## Rb₃Cl₂Br (P-3m1)
WC results
remark: doubtful
hole mass (harmonic mean over directions): 2.421 m_e

## Hf3W2Se9Te (P3m1)
MS-B86bl results
density of states within about 0.4 eV of the Fermi level: 0.267 states/eV per atom

## Pt₂Zr₂O (P4/mmm)
r2SCAN results
elastic constant C33: 314.3 GPa
elastic constant C44: 51.86 GPa
Poisson's ratio (Hill average): 0.412
longitudinal speed of sound in a polycrystal: 4.433 km/s
transverse speed of sound in a polycrystal: 1.710 km/s
elastic Debye temperature: 229.4 K

## C9H4ClN3S2 (P21/c)
LDA results
remark: doubtful: it includes the strain energy of another functional's geometry
formation energy: 0.07 eV/atom

## TiFeIrZn (F-43m), spins tetrahedral
PBEsol results
theoretical band gap: 0.00 eV

## Zr₃MoC₄ (R-3m)
vdW-DF-cx results
density of states within about 0.2 eV of the Fermi level: 0.258 states/eV per atom

## ScMn2Zn4 (I4/mmm)
PBEsol results
remark: not the ground state
bulk modulus: 89 GPa

## Lu₂Ni₂O₇ (Fd-3m)
HISS results
elastic constant C44: 154.4 GPa
Poisson's ratio (Hill average): 0.250
longitudinal speed of sound in a polycrystal: 7.110 km/s
transverse speed of sound in a polycrystal: 4.107 km/s
elastic Debye temperature: 627.3 K

## BaCu₂O₃ (Cmmm)
PBEsol+DMFT results
largest lasting moment of a d shell in the paramagnet: 0.791 μB
largest instantaneous moment of a d shell: 0.921 μB

## PtNi3Cu2 (P-3m1)
r2SCAN results
elastic constant C13: 122.4 GPa
elastic constant C33: 348.9 GPa
elastic constant C44: 65.10 GPa
largest spin moment on one atom: 0.742 μB
Poisson's ratio (Hill average): 0.319
longitudinal speed of sound in a polycrystal: 5.158 km/s

## WRu₂Zn (P4/mmm)
PBEsol results
elastic Debye temperature: 366.5 K

## Y₃Au₂Al₇ (R-3m)
PET-MAD-S 1.6 (machine-learned potential) results
bulk modulus: 86 GPa

## AgC4As3 (Ima2)
PBEsol+D3(BJ) results
theoretical band gap: 0.00 eV

## TaNi₂P₂ (P-3m1)
SevenNet-l3i5 (machine-learned potential) results
volume: 13.7 Å³/atom

## 1T-MnTe₂ (P-3m1)
rev-vdW-DF2 results
theoretical band gap: 0.00 eV

## YAgSi (P63/mmc)
r2SCAN results
remark: without LO-TO splitting
highest zone-center phonon: 307 cm-1